Formula & Symmetry & Case & Functional & Remark & Result \\
\hline
Sr3P2 & P-3m1 & (10-10) surface, 17.6 Å film & mBEEF & - & ionization potential 3.7 eV \\
Au6Cu3Ga2 & P-1 & V_Au^{×} defect (next to 6 Au, 4 Cu and 2 Ga), 33-atom cell & MS-B86bl & - & density of states N(E) averaged over approximately EF ± 0.4 eV 0.297 states/eV per atom \\
ZrSn2Se6 & R-3 & sheet, 2 layers & BEEF-vdW & - & ionization potential 6.4 eV \\
Zr2Ni4GaSb & P-3m1 & - & DFT-LDA & - & density of states N(E) averaged over approximately EF ± 0.4 eV 0.576 states/eV per atom \\
Ta2WVS8 & P3m1 & P substituting for S (site 6 of 8), 1 in 24 & r2SCAN+D3(BJ) & - & ΔE_sub 1.9 eV \\
(100) BeCd3Te4 surface & I-42m & 9.4 Å film & DFT (r2SCAN) & - & ionization potential 5.6 eV \\
Rh5Cu & P4/mmm & (110) surface, 3.8 Å film & DFT (PBEsol) & - & surface formation energy 2.7 J m⁻² \\
(001) RbCdGeAs2 surface & P-1 & 12.2 Å film & DFT (PBEsol) & - & ionization potential 4.1 eV \\
Zr2PtSi2 & P4/mbm & Cu substituting for Pt, 1 in 6 & DFT (PBEsol) & - & ΔE_sub 1.9 eV \\
Zn6STe5 & Pm & Cu_Zn defect (site 5 of 6), 1 in 12 & hybrid DFT (HSE06) & doubtful: it includes the strain energy of another functional's geometry & ΔE_sub 1.4 eV \\
In2Ga6Se7S & Cm & - & r2SCAN+D3(BJ) & - & directionally averaged hole effective mass (harmonic mean) 0.322 m_0 \\
CuNb2Se6 & - & S_Se defect (site 2 of 3) in a sheet, 1 in 18 & DFT (r2SCAN) & - & lattice constant a 3.404 Å; lattice parameter b 18.70 Å; thickness t measured between outermost atomic centres 3.855 Å; average distance from the dopant site to its 3 nearest neighbors 2.405 Å; change in the in-plane area per atom -0.410 % \\
(100) ZrTi4Ir surface & C2/m & 16.1 Å film & HSE03 & doubtful: it includes the strain energy of another functional's geometry & surface formation energy 2.4 J m⁻² \\
Ca3AgAu2PSb2 & Amm2 & - & DFT (PBEsol) & - & volume per atom 22 Å3/atom \\
Mg2Pt3Al & Cmmm & Cu_Mg defect (site 3 of 3), 1 in 12 & DFT (PBEsol) & - & density of states N(E) averaged over approximately EF ± 0.4 eV 0.216 states/eV per atom \\
(11-20) Mg2Pd4AuBi surface & R-3m & 11.3 Å film & AM05 & - & density of states N(E) averaged over approximately EF ± 0.2 eV 0.452 states/eV per atom \\